First-principles data

Crystal, System, Theory, Remark, Net s spin on the atom (in its PAW sphere) [electrons], Net p spin on the atom (in its PAW sphere) [electrons], Net d spin on the atom (in its PAW sphere) [electrons]
amorphous InGaZnO4 (cooled at 270 K/ps), "In atom (neighbours O at 2.13, 2.15, 2.19 and 2.21 Å; nearest metal Zn at 3.01 Å; 1.92 Å from the defect) with the most spin in its sphere at an O vacancy (charge +1; the missing O was bonded to 1 In and 2 Zn; nearest metals Zn at 1.7 Å, In at 1.9 Å, Zn at 2.3 Å, In at 3.3 Å and Zn at 3.3 Å)", r2SCAN meta-GGA, a learned potential made the glass; it may ionize in a larger cell; this form is never the stable one in HSE06, 0.122, 0.070, 0.007